Computed values

Formula & Case & Functional & Remark & Result \\
\hline
decomposition of surface-bound CHNH$_{2}$ to surface-bound CNH$_{2}$ and hydrogen adatom on Ni(111) & - & harmonic transition-state theory on r²SCAN+rVV10//rev-vdW-DF2 & the same calculation in rev-vdW-DF2 missed its lab check on barriers & log10(k$_{f}$/s⁻¹) at 200 °C 12.8; log10(k$_{f}$/s⁻¹) at 300 °C 13.1; log10(k$_{f}$/s⁻¹) at 400 °C 13.1; 300 °C reverse rate constant per site at unit coverages, log10(k/s⁻¹) 5.9 \\
reaction hfac* + O* → CF3C(O)CC(CF3)O* + OH* on Ir(111) & hfac: hexafluoroacetylacetonate & harmonic transition-state theory on rev-vdW-DF2 & this method missed its lab check on barriers & log10 of the forward rate coefficient in s⁻¹ per surface site at 200 °C, for unit coverages of the reactants 2.0; log10 of the forward rate coefficient in s⁻¹ per surface site at 300 °C, for unit coverages of the reactants 4.1; log10 of the forward rate coefficient in s⁻¹ per surface site at 400 °C, for unit coverages of the reactants 5.5; 300 °C reverse rate constant per site at unit coverages, log10(k/s⁻¹) 4.8 \\
*SiHCl$_{2}$ → *SiHCl + *Cl on t-WSi$_{2}$(112) (tetragonal phase, Si-terminated) & - & harmonic transition-state theory on optB88-vdW//rev-vdW-DF2 & the same calculation in rev-vdW-DF2 missed its lab check on barriers; the surface itself rearranges & log10(k$_{f}$/s⁻¹) at 200 °C 6.0; log10(k$_{f}$/s⁻¹) at 300 °C 7.1; log10(k$_{f}$/s⁻¹) at 400 °C 7.9; 300 °C reverse rate constant per site at unit coverages, log10(k/s⁻¹) 4.1 \\
the reaction HBr* + O* → OH* + Br* on W(110) & - & harmonic transition-state theory on rev-vdW-DF2 & this method missed its lab check on barriers; no saddle, as the path falls straight to the products & log10 of the forward rate coefficient in s⁻¹ per surface site at 200 °C, for unit coverages of the reactants 13.0; log10 of the forward rate coefficient in s⁻¹ per surface site at 300 °C, for unit coverages of the reactants 12.8; log10 of the forward rate coefficient in s⁻¹ per surface site at 400 °C, for unit coverages of the reactants 12.6; 300 °C reverse rate constant per site at unit coverages, log10(k/s⁻¹) 4.0 \\